## MnOCl (manganese(III) oxychloride) in Pmmn, no. 59
PBE results
volume: 19 Å³/atom

## quaternary Heusler AlCoFeTi
PBE results
calculated least direct gap: 0.09 eV